r2SCAN+SOC run on Pd4AuIn(100) surface (C2/m), thickness t = 8.4 Å (remark: doubtful: it includes the strain energy of another functional's geometry) finished: γ_surf = 1.60 J/m2
MS-B86bl run on ZrZn3(0001) surface (P63/mmc), thickness t = 8.6 Å (remark: doubtful: it includes the strain energy of another functional's geometry) finished: γ_surf = 1.46 J/m2
r²SCAN run on Mg7In4Sn (P-3m1), neutral In vacancy (site 1 of 2), 48-atom supercell, referenced to the pure elements (remark: doubtful) finished: energy of formation = 1.06 eV
vdW-DF2 run on Pd6BBi2(111) surface (Fm-3m), thickness t = 9.6 Å finished: WF = 4.87 eV
r²SCAN run on K2MgGeS4 (I-42m) (remark: doubtful) finished: direction-averaged hole mass mh (harmonic mean) = 1.500 m_e
GGA-PBEsol run on Y4N3 (Pm-3m) finished: electronic density of states near the Fermi level (within about 0.4 eV) = 0.339 states/eV per atom
r²SCAN run on Cs2AgInCl6 (I4/mmm), substitutional S impurity at the Cl site, site fraction 1/18 finished: lattice parameter a = 7.459 Å, unit-cell parameter c = 10.43 Å, doped-site bond distance d_avg, averaged over the 2 nearest neighbours = 2.503 Å, change in average atomic volume = -0.225 %
HSE run on V3PdCu (I4mm) finished: electronic density of states near the Fermi level (within about 0.2 eV) = 0.542 states/eV per atom